Computed values

r²SCAN+U run on IrCr2Cu3O6 (C2/m) (remark: the magnetic order is undecided) finished: magnetic moment = 0.50 μ_B/atom
r2SCAN run on CaYAlGeO6 (Ibca) finished: magnetic moment = 0.00 μ_B/atom